DFT results

orthorhombic Hf₀.₅Zr₀.₅O₂ capacitor with TiN(111) electrodes, Zr atom (bonded to 4 O at 2.08 to 2.35 Å and 1 Ti at 3.72 Å; 1.9 Å from the defect's centre; 2.8 Å into the orthorhombic Hf0.5Zr0.5O2 from the electrode's outer plane that the polarization points towards) at an O vacancy (4.4 Å into the orthorhombic Hf0.5Zr0.5O2 from the electrode's outer plane that the polarization points towards) in a stack by PBEsol ΔSCF on r2SCAN geometries (remark: atoms' shifts narrowly missed their lab check; one small model of the interface; the stack's own moments are left out; a final state screened by an electron from the metal, up to 1 eV under the poorly screened one; the oxide's binding energies are probably too high) → difference of the Zr 3d binding energy from that of gaseous ZrF4 (the solid's counted from the Fermi level, and the gas's from the vacuum level) -10.31 eV